1. Al₂BaCu (R3m): DFT-r2SCAN ε2 at 3 eV excluding the intraband (Drude) term 11, ε2 at 5 eV excluding the intraband (Drude) term 5.4
2. Pt₄Y (Imma): DFT-r2SCAN compression modulus 191 GPa